Computed values

Within GGA-PBEsol, cubic NiCuWTi (F-43m) (at the lattice parameters of TiWMoNi) is found to have a magnetization M of 0.13 μ_B/atom. tetragonal AlCo2Nb (P4/mmm) (at the lattice parameters of NbRu2Al) was studied in DFT-LDA, where its magnetization M equals 0.40 μ_B/atom. In experiments on unstrained AlCo2Nb (Fm-3m), the saturation moment per atom is 0.338 μB (at 4.2 or 5 K). Within DFT-LDA, cubic In3TiN4 (Pm-3m) is found to have a magnetization M of 0.07 μ_B/atom. Within GGA-PBE, TiTaCu2 (P4/mmm) (on the lattice of TiTaRu2) is found to have a magnetization M of 0.05 μ_B/atom. cubic AlCu2Mo (F-43m) was studied in GGA-PBEsol, where its magnetization M equals 0.26 μ_B/atom. Within GGA-PBEsol, cubic CoV3 (Pm-3n) (at the lattice parameters of V3Rh) is found to have a magnetization M of 0.00 μ_B/atom. Within RPBE, cubic perovskite VKF3 (remark: not the ground state) is found to have a magnetization M of 0.60 μ_B/atom.